First-principles data

Compound, Symmetry, System, Functional, Remark, Computed energy band gap [eV], expt.
Cs2RbAsF6, Fm-3m, +1.6% uniaxial strain along [110], HSE, -, 5.7, -
Sc-Hf-Zr-In compound Sc₄HfZrIn₂, "I4/mmm, tetragonal", -, HSE, -, 0.0, -
Mg₂Pt₄Pd₂B (magnesium platinum palladium boride), "I4/mmm, tetragonal", -, WC, -, 0.0, -
In₄AlGaAs₄Sb₂, "P1, triclinic", -, M06-SX, -, 0.5, -
ZrSnS₂Te₂, "P3m1, trigonal", -, HSE06+D3(BJ), -, 0.0, -
ZnMg₃SeTeS₂, "Pmm2, orthorhombic", -, GGA-PBEsol, -, 1.4, -
Dy₂Pt₂BiSb (dysprosium platinum bismuth antimonide), "P4̄m2, tetragonal", -, HSE, -, 0.0, -
ScInAl2N4, P2/m, -, SCAN0, -, 4.1, -
Zn₂GeTe₄, "I4̄2m, tetragonal", -, r²SCAN+D3(BJ)-ATM, -, 0.9, -
gray arsenic, -, "-3% uniaxial strain along [11-20], other dimensions held", HISS, -, 0.0, unstrained As (amorphous): band gap 1.18 eV (300 K)
tribarium diarsenide, "P3̄m1, trigonal", -, B3PW91, doubtful, 1.1, -
Ba₄Ag₂AsP, "P2/m, monoclinic", -, HISS, -, 1.3, -